Computed values

amorphous Ga2O3 (a-Ga2O3), Ga atom (neighbours O at 1.95, 2.00, 2.09, 2.32 and 2.34 Å; H at 1.55 Å; nearest metal Ga at 3.07 Å; 1.55 Å from the defect) at interstitial H (charge -1; as H on metal; nearest metals Ga at 1.6 Å, Ga at 2.8 Å, Ga at 2.9 Å, Ga at 3.0 Å and Ga at 3.2 Å) by LAK ΔSCF on r2SCAN geometries (remark: not checked against measurements; a learned potential made the glass; usually not the lowest form at this charge; without the cell's charged background, about 0.2 eV higher per unit of positive charge) → Ga 2p core-level shift (CLS) from the mean Ga binding energy in the pristine film -0.05 eV